Computed values

PbTi9O20 (space group C2/m) / r²SCAN / density 4.91 g/cm³ / energy above competing phases 33 meV/atom / cohesive energy 6.45 eV/atom
Au2O4Sr (space group I4_1/a, No. 88) / r²SCAN / density 9.22 g/cm³ / energy above competing phases -220 meV/atom / cohesive energy 4.10 eV/atom
Ge15Se8TcTe8 (space group P1, No. 1) / r²SCAN / density 5.75 g/cm³ / energy above competing phases 137 meV/atom / cohesive energy 3.25 eV/atom
yttrium scandate (space group Pnma, No. 62), nonmagnetic calculation / r2SCAN+U+rVV10 / density 4.97 g/cm³ [experimental value: YScO3 (perovskite, Pnma): density = 4.931 g/cm³ (from unit-cell volume)]
S4SeZn5 (space group I-4, No. 82) / r²SCAN / density 4.40 g/cm³ / energy above competing phases 4 meV/atom / cohesive energy 3.12 eV/atom
Zr6C3O2 (space group C2/m) / r²SCAN / density 6.74 g/cm³ / energy above competing phases -25 meV/atom / cohesive energy 7.38 eV/atom / states at Fermi level 0.27 per eV per atom
ClLa4Sb3 (space group I4/mmm, No. 139) / r2SCAN+rVV10 / density 6.05 g/cm³ / energy above competing phases 30 meV/atom / cohesive energy 4.97 eV/atom / states at Fermi level 0.41 per eV per atom
santarosaite (copper metaborate) / r²SCAN / density 4.01 g/cm³ / energy above competing phases -49 meV/atom / cohesive energy 6.04 eV/atom [experimental value: density = 3.859 g/cm³ (tetragonal)]
Hf3Pd2PtGa3 (space group P-6) / r²SCAN / density 12.44 g/cm³ / energy above competing phases -10 meV/atom / cohesive energy 5.47 eV/atom / states at Fermi level 0.36 per eV per atom
HgIn2Se3 (space group P3m1, No. 156) / r2SCAN+rVV10 / density 6.19 g/cm³ / energy above competing phases 126 meV/atom / cohesive energy 2.78 eV/atom / states at Fermi level 0.02 per eV per atom
Ga7InN8 (space group Cm, No. 8) / r²SCAN / density 6.26 g/cm³ / energy above competing phases 30 meV/atom / cohesive energy 4.34 eV/atom
Ra5Ta4O15 (space group P-3m1) / r²SCAN / density 9.61 g/cm³ / energy above competing phases -37 meV/atom / cohesive energy 6.63 eV/atom
MoO2Sc (space group P2/c, No. 13) / r²SCAN / density 5.40 g/cm³ / energy above competing phases 428 meV/atom / cohesive energy 6.21 eV/atom / states at Fermi level 0.25 per eV per atom
Ba24GaO36Sr11 (space group Pm, No. 6) / r2SCAN0 / density 5.75 g/cm³ / energy above competing phases 50 meV/atom
InLi5Se4 (space group Pmmn, No. 59) / r2SCAN+rVV10 / density 3.53 g/cm³ / energy above competing phases 31 meV/atom / cohesive energy 3.39 eV/atom
RhSbSe (space group P2_13, No. 198) / r2SCAN+rVV10 / density 8.46 g/cm³ / energy above competing phases -133 meV/atom / cohesive energy 4.42 eV/atom [experimental value: density = 8.56 g/cm³ (pyrite type, 298 K, ordered, X-ray density)]
N4Ta2Y (space group Cmcm, No. 63) / PBEsol / density 10.47 g/cm³ / energy above competing phases -88 meV/atom / states at Fermi level 0.17 per eV per atom
Co2Si2Sm (space group I4/mmm, No. 139) / PBEsol / density 7.36 g/cm³ / energy above competing phases -64 meV/atom / states at Fermi level 0.59 per eV per atom
Li3AlSiO5 (space group Pna21) / r²SCAN / density 2.63 g/cm³ / energy above competing phases -9 meV/atom / cohesive energy 5.56 eV/atom
Ge2LaMg6 (space group P-3m1, No. 164) / r²SCAN / density 3.57 g/cm³ / energy above competing phases 119 meV/atom / cohesive energy 2.69 eV/atom / states at Fermi level 0.43 per eV per atom
Ga3S3Se (space group I-43m, No. 217) / r²SCAN / density 4.80 g/cm³ / energy above competing phases 219 meV/atom / cohesive energy 3.40 eV/atom / states at Fermi level 0.24 per eV per atom
platinum diselenide (space group R-3m, No. 166) / r²SCAN / density 8.15 g/cm³ / energy above competing phases -113 meV/atom / cohesive energy 4.04 eV/atom [experimental value: PtSe2 (P-3m1): density = 9.53 g/cm³]
As2STe2 (space group R-3m, No. 166) / r2SCAN+D4 / density 5.63 g/cm³ / energy above competing phases 35 meV/atom
Li3YPt2 (space group P-3m1) / r²SCAN / density 8.23 g/cm³ / energy above competing phases 47 meV/atom / cohesive energy 4.06 eV/atom / states at Fermi level 0.39 per eV per atom